According to r2SCAN+rVV10 with HSE06 band edges, a native potassium interstitial in LaKS2 (space group R-3m) (at the defect's most favorable μ limit) has a formation energy at the VBM for charge state +1 of -1.47 eV and a formation energy at the VBM for charge state 0 of 1.94 eV.